DFT results

At the r²SCAN level, CoNiCuAl2 intermetallic [No. 156] (at p = 3 GPa) shows a V/N of 13 Å^3/atom.
According to LAK, Nb2Pd3Ag intermetallic [No. 99] has a DOS within ~0.2 eV of EF of 0.614 states/eV per atom.
According to HSE, CsKLaBiS4 [No. 10] has a calculated smallest valence-to-conduction band gap at the same k-point of 2.899 eV.
At the r²SCAN level, La4Ag2InGa [R-3m] shows a calculated bandgap energy of 0.0 eV.
At the HSEsol level, PAs3Te6 [No. 11] shows a calculated smallest valence-to-conduction band gap at the same k-point of 0.480 eV.
According to MACE-MPA-0 (machine-learned potential), GaAl4PAs4 [No. 44] has a θD from the mean sound velocity of 370.1 K.
According to GGA-PBEsol, Tl2AgSb (thallium silver antimonide) [No. 38] (at p = 2 GPa) has a DOS within ~0.2 eV of EF of 0.339 states/eV per atom and an average vF of 8.346 10⁵ m/s.
At the PET-OMat-S (machine-learned potential) level, TiFeGa intermetallic [No. 107] shows a V/N of 14 Å^3/atom.
At the GGA-PBEsol level, InAlNAs [No. 25] shows a DOS within ~0.2 eV of EF of 0.230 states/eV per atom and an average vF of 7.301 10⁵ m/s.
According to DFT-LDA, TaCo intermetallic [No. 71] (remark: doubtful: it includes the strain energy of another functional's geometry) has a ΔEf of -0.2 eV atom⁻¹.
At the GGA-PBEsol level, Ga3In2SbN3As3 [No. 157] shows a calculated bandgap energy of 0.0 eV.
At the SevenNet-l3i5 (machine-learned potential) level, Fe2Co4AlIn [P4/nmm] shows a V/N of 12 Å^3/atom.